According to r²SCAN, the (100) face of ZnAg2SiTe4 [I-4] (remark: perhaps lowered by a distortion) has a specific surface energy of 0.35 J m⁻².

At the r²SCAN level, the (20-21) face of Al3Eu [P63/mmc] shows a specific surface energy of 1.02 J m⁻².

According to r²SCAN, the (110) face of lead pyroarsenate (Pb2As2O7) [C2] has a specific surface energy of 0.40 J m⁻².

At the r²SCAN level, the (001) face of PdIr3Si2 [P-4m2] shows a specific surface energy of 2.13 J m⁻².

According to r²SCAN, the (11-23) face of Sn4Ag4Ni [P-6m2] (NSP calculation) has a specific surface energy of 0.77 J m⁻².

At the r²SCAN level, the (211) face of potassium thiogallate (KGaS2) [I-42d] shows a specific surface energy of 0.46 J m⁻².

According to r²SCAN, the (41-50) face of Os3WZr3 [R-3] has a specific surface energy of 2.61 J m⁻².

At the r²SCAN level, the (001) face of Pt2NiHf3 [Cmcm] (NSP calculation) shows a specific surface energy of 1.94 J m⁻².